CaHfZrIr2 (space group I-4m2) by MS2 (remark: doubtful: it includes the strain energy of another functional's geometry) => mixing energy relative to CaHf$_2$Ir$_2$ and CaZr$_2$Ir$_2$ in the I4/mmm structure 2.184 meV/atom